DFT results

When the point defect Cd_Ir (12-fold site) in Ir3Si (space group I4/mcm) (x_Cd = 16.7%) is calculated with HSE06, the electronic density of states near the Fermi level (within about 0.4 eV) is 0.378 states/eV per atom. We ran optB88-vdW on the point defect Vac_As× in GaBAsSb (space group Pmm2) (simulation box of 32 atoms) (remark: doubtful: a label or description may not fit the structure that was computed) and found that its electronic density of states near the Fermi level (within about 0.4 eV) is 0.135 states/eV per atom. When ZrMn2Ge2 (space group I4/mmm) is calculated with PET-OMat-S (machine-learned potential), the formation energy is -0.40 eV atom⁻¹. We ran PBEsol on the point defect Vac_Ga× in GaIn3S3Se3 (space group R3) (simulation box of 40 atoms) and found that its calculated electronic gap between occupied and empty levels is 0.000 eV. When the (111) face of PdRb2I6 (space group Fm-3m) (film thickness 12.8 Å) is calculated with HSEsol, the calculated minimum vertical band gap is 0.840 eV. When the point defect Co_Al (next to 1 N) in Al2In6N5P3 (space group P1) (1 of 4 replaced) is calculated with MACE-MPA-0 (machine-learned potential), the substitutional energy is 2.00 eV. When the (001) face of NiTlO3 (space group Pnma) (film thickness 10.4 Å) is calculated with PBEsol+DMFT, the max. long-lived d moment (PM state) is 0.956 μ_B and the highest instantaneous on-site magnetic moment of the d electrons is 1.421 μ_B. When the point defect In_i× in In3Co2 (space group P-3m1) (simulation box of 30 atoms) is calculated with r2SCAN, the largest displacement magnitude among host-lattice atoms is 0.355 angstrom. When a (10-10) slab of Pt (thickness ≈ 10 Å, Ir substituted for the outermost Pt) is calculated with WC (remark: doubtful), the electronic density of states near the Fermi level (within about 0.2 eV) is 1.368 states/eV per atom. We ran HSE06 on the point defect I_Br (site 1 of 2) in PdTl2FBr3 (space group Amm2) (1 of 12 replaced) (remark: doubtful: it includes the strain energy of another functional's geometry) and found that its substitutional energy is 0.35 eV. When Pd3Cu5Co (space group Imm2) is calculated with r2SCAN-L, the electronic density of states near the Fermi level (within about 0.4 eV) is 0.532 states/eV per atom, the spin polarization P close to the Fermi level is -35.29 % and the highest spin moment of any atom is 1.785 μ_B. When the point defect Se_Ag× in Sn3CoAg2Se8 (space group R-3m) (28-atom supercell, referenced to the pure elements) is calculated with LDA (remark: doubtful: it includes the strain energy of another functional's geometry), the defect formation enthalpy ΔH_f is 0.40 eV. We ran r2SCAN on the (100) face of MoV5 (space group Cmmm) (film thickness 6.3 Å) and found that its electronic density of states near the Fermi level (within about 0.2 eV) is 1.471 states/eV per atom. When the (11-20) face of Sn2Zn2CaSr (space group P3m1) (film thickness 4.7 Å) is calculated with PBEsol, the electron affinity χ is 2.92 eV. When a neutral Sr vacancy (site 2 of 2) in Sr3NbFe2O9 (space group P-3m1) (45-atom cell) is calculated with N12-SX, the total spin magnetic moment of the cell is 25 μ_B and the highest spin moment of any atom is 3.805 μ_B. When SnInAgCuNi2 (space group Amm2) is calculated with MACE-MPA-0 (machine-learned potential), the alloy formation enthalpy from the Amm2 parent compounds Ni2CuAgIn2 and Ni2CuAgSn2 is -15.09 meV atom⁻¹.